Computed values

r²SCAN+rVV10 predicts that wurtzite zinc monosulfide [P6_3mc, no. 186] has a hydrogenic donor binding energy of 42.5 meV, a donor Bohr radius of 20.4 Å and an ε_static (point-charge screening) of 8.3.